Simulation summary

Zr₂As₃Se (space group P4mm) / r2SCAN+rVV10 / density of electronic states g(E) within roughly 0.4 eV on either side of the Fermi level: 0.209 states/eV per atom
Au4In3Sn (space group Pmm2), Ag substituting for Au (next to 2 Au, 3 In and 4 Sn), 12.5% Ag / PBE / density of electronic states g(E) within roughly 0.4 eV on either side of the Fermi level: 0.332 states/eV per atom